## ordered Sc0.625In0.375N (space group Pmmm)
PET-OMAD-S (machine-learned potential) results
shear modulus (Hill average): 120.6 GPa
Young's modulus (Hill average): 298.4 GPa
Poisson's ratio (Hill average): 0.237
longitudinal speed of sound in a polycrystal: 7.613 km/s
transverse speed of sound in a polycrystal: 4.467 km/s
elastic Debye temperature: 649.4 K

## In3GaAl2Sb6 (indium gallium aluminum antimonide) (space group Pmm2)
PBEsol results
shear modulus (Hill average): 24.60 GPa
Young's modulus (Hill average): 63.01 GPa
Poisson's ratio (Hill average): 0.281
Vickers hardness (empirical estimate): 3.715 GPa
longitudinal speed of sound in a polycrystal: 3.928 km/s

## Ca2In2I3Cl3 (space group Cm)
PBEsol results
shear modulus (Hill average): 9.25 GPa
Young's modulus (Hill average): 23.52 GPa
highest zone-centre vibration of the computed cell: 219.8 cm⁻¹
energy of mixing from CaInCl3 and CaInI3 in the Cmcm structure: 2.342 meV/atom
Poisson's ratio (Hill average): 0.272
longitudinal speed of sound in a polycrystal: 2.697 km/s

## CuSiAsSe (space group R3m)
SevenNet-0 (machine-learned potential) results
shear modulus (Hill average): 14.52 GPa
Young's modulus (Hill average): 40.49 GPa
elastic constant C11: 87.72 GPa
elastic constant C12: 55.25 GPa
elastic constant C13: 47.89 GPa
elastic constant C33: 94.96 GPa

## TlHSe (space group P-1)
PET-MAD-S 1.6+D3(BJ) (machine-learned potential) results
shear modulus (Hill average): 8.10 GPa
Young's modulus (Hill average): 19.59 GPa
Poisson's ratio (Hill average): 0.210

## ordered Ta0.5Nb0.5Pd (space group P4mm)
PET-MAD-S 1.6 (machine-learned potential) results
shear modulus (Hill average): 47.87 GPa
Young's modulus (Hill average): 132.3 GPa
elastic constant C11: 226.7 GPa
elastic constant C12: 212.4 GPa
elastic constant C13: 137.0 GPa
elastic constant C33: 257.7 GPa

## V-Pt-Ga compound VPtGa (space group P-62m)
MACE-MPA-0 (machine-learned potential) results
shear modulus (Hill average): 55.54 GPa
Young's modulus (Hill average): 147.7 GPa
elastic constant C11: 256.7 GPa
elastic constant C12: 155.8 GPa
elastic constant C13: 88.69 GPa
elastic constant C33: 176.3 GPa

## B5P2AsBiSb (space group P1)
PET-OMat-S (machine-learned potential) results
shear modulus (Hill average): 104.8 GPa
Young's modulus (Hill average): 242.9 GPa
highest zone-centre vibration of the computed cell: 721.0 cm⁻¹
energy of mixing from B5P2AsSb2 and B5P2AsBi2 in the C2 structure: -0.448 meV/atom
Poisson's ratio (Hill average): 0.159
longitudinal speed of sound in a polycrystal: 6.674 km/s

## Be4HgSe2Te3 (space group R3m)
SevenNet-0 (machine-learned potential) results
shear modulus (Hill average): 12.32 GPa
Young's modulus (Hill average): 34.50 GPa
elastic constant C11: 74.03 GPa
elastic constant C12: 41.86 GPa
elastic constant C13: 49.33 GPa
elastic constant C33: 94.05 GPa

## Cd2SrTeO6 (space group R-3)
PBEsol results
shear modulus (Hill average): 56.74 GPa
Young's modulus (Hill average): 146.4 GPa
elastic constant C11: 212.5 GPa
elastic constant C12: 92.38 GPa
elastic constant C13: 68.13 GPa

## Hf8Rh2AgAu (space group I4/mmm)
MACE-MPA-0 (machine-learned potential) results
shear modulus (Hill average): 56.46 GPa
Young's modulus (Hill average): 150.6 GPa
highest zone-centre vibration of the computed cell: 163.5 cm⁻¹
energy of mixing from Hf4RhAu and Hf4RhAg in the P4/mmm structure: -4.690 meV/atom
Poisson's ratio (Hill average): 0.334
longitudinal speed of sound in a polycrystal: 4.067 km/s

## Li2InGaSe4 (space group I-42m)
PBEsol results
shear modulus (Hill average): 15.42 GPa
Young's modulus (Hill average): 40.78 GPa
elastic constant C11: 55.28 GPa
elastic constant C12: 39.67 GPa
elastic constant C13: 28.13 GPa

## GaAgTe2O8 (space group C2/m)
PBEsol results
shear modulus (Hill average): 19.05 GPa
Young's modulus (Hill average): 48.64 GPa
Poisson's ratio (Hill average): 0.276
longitudinal speed of sound in a polycrystal: 3.422 km/s
transverse speed of sound in a polycrystal: 1.902 km/s
elastic Debye temperature: 257.3 K

## Pt-Al-Sn compound Pt4Al3Sn5 (space group P-43m)
PBEsol results
shear modulus (Hill average): 37.91 GPa
Young's modulus (Hill average): 103.0 GPa
highest zone-centre vibration of the computed cell: 246.1 cm⁻¹
Poisson's ratio (Hill average): 0.358
longitudinal speed of sound in a polycrystal: 4.146 km/s
transverse speed of sound in a polycrystal: 1.949 km/s

## rock-salt SrSe
PET-OMAD-S (machine-learned potential) results
shear modulus (Hill average): 26.73 GPa
Young's modulus (Hill average): 65.73 GPa
elastic constant C11: 98.93 GPa
elastic constant C12: 11.27 GPa
elastic constant C44: 18.98 GPa
highest zone-centre vibration of the computed cell: 145.4 cm⁻¹

## CsLi2Sb (cesium lithium antimonide) (space group Pmmn)
PBEsol results
shear modulus (Hill average): 10.35 GPa
Young's modulus (Hill average): 25.78 GPa
Poisson's ratio (Hill average): 0.245
longitudinal speed of sound in a polycrystal: 2.909 km/s
transverse speed of sound in a polycrystal: 1.691 km/s

## Ba2SrSc4O9 (space group R-3m)
SevenNet-0 (machine-learned potential) results
shear modulus (Hill average): 61.69 GPa
Young's modulus (Hill average): 158.1 GPa
elastic constant C11: 222.2 GPa
elastic constant C12: 78.24 GPa
elastic constant C13: 58.83 GPa
elastic constant C33: 247.1 GPa

## Sc-Ti-Fe compound ScTiFe4 (space group F-43m)
SevenNet-0 (machine-learned potential) results
shear modulus (Hill average): 47.37 GPa
Young's modulus (Hill average): 128.6 GPa
elastic constant C11: 195.2 GPa
elastic constant C12: 127.2 GPa
elastic constant C44: 59.12 GPa
Poisson's ratio (Hill average): 0.357

## ordered Cs0.5Rb0.5Li2Bi (space group Pmm2)
LDA results
shear modulus (Hill average): 11.37 GPa
Young's modulus (Hill average): 28.12 GPa
highest zone-centre vibration of the computed cell: 398.1 cm⁻¹
Poisson's ratio (Hill average): 0.237
longitudinal speed of sound in a polycrystal: 2.676 km/s
transverse speed of sound in a polycrystal: 1.571 km/s

## Cu2ZnTiS4 (copper zinc titanium sulfide) (space group I-42m)
PBEsol results
shear modulus (Hill average): 19.81 GPa
Young's modulus (Hill average): 55.30 GPa
elastic constant C11: 107.9 GPa
elastic constant C12: 85.49 GPa
elastic constant C13: 76.57 GPa

## Sc-Ag-Sn compound Sc2AgSn (space group Fm-3m)
PET-OMAD-S (machine-learned potential) results
shear modulus (Hill average): 27.70 GPa
Young's modulus (Hill average): 74.59 GPa
elastic constant C11: 93.82 GPa
elastic constant C12: 74.42 GPa
elastic constant C44: 54.04 GPa
Poisson's ratio (Hill average): 0.346

## SrHfCuAs2 (space group I-4m2)
PET-OMat-S (machine-learned potential) results
shear modulus (Hill average): 23.43 GPa
Young's modulus (Hill average): 61.94 GPa
elastic constant C11: 103.0 GPa
elastic constant C12: 47.30 GPa
elastic constant C13: 35.18 GPa
elastic constant C33: 84.67 GPa

## Ba-Cd-Cu compound Ba2CdCu (space group R3m)
MACE-MPA-0 (machine-learned potential) results
shear modulus (Hill average): 5.06 GPa
Young's modulus (Hill average): 12.92 GPa
elastic constant C11: 22.69 GPa
elastic constant C12: 9.11 GPa
elastic constant C13: 4.08 GPa
elastic constant C33: 12.55 GPa

## ordered TaAs0.75P1.25 (space group P1)
PBEsol results
shear modulus (Hill average): 113.9 GPa
Young's modulus (Hill average): 277.6 GPa
highest zone-centre vibration of the computed cell: 387.0 cm⁻¹
energy of mixing from TaAs2 and TaP2 in the C2/m structure: 14.85 meV/atom
Poisson's ratio (Hill average): 0.218
longitudinal speed of sound in a polycrystal: 5.824 km/s